{"formula": "cubic GaInTi6(110) slab", "sg": "Pm-3, cubic", "xc": "GGA-PBEsol", "work function [eV]": 3.72}
{"formula": "monoclinic GeNb2Te4(001) slab", "sg": "C2/m, monoclinic", "xc": "r2SCAN+rVV10", "work function [eV]": 4.50}
{"formula": "cubic Rh2TlO4(100) slab", "sg": "Fd-3m, cubic", "xc": "r²SCAN", "work function [eV]": 4.16}
{"formula": "tetragonal Ru2LaSi2(001) slab", "sg": "I4/mmm, tetragonal", "xc": "r²SCAN", "work function [eV]": 2.00}
{"formula": "Ta2WO3", "sg": "P4/mmm", "case": "(110) surface", "xc": "r²SCAN", "work function [eV]": 4.52}
{"formula": "tetragonal GaMn3Ge4(001) slab", "sg": "P-4n2, tetragonal", "xc": "r²SCAN", "work function [eV]": 4.11}
{"formula": "tetragonal NbZr2Ge2(201) slab", "sg": "P4/mbm, tetragonal", "xc": "r²SCAN", "work function [eV]": 4.17}
{"formula": "orthorhombic Sc2Si3(151) slab", "sg": "Cmcm, orthorhombic", "xc": "r²SCAN", "work function [eV]": 4.26}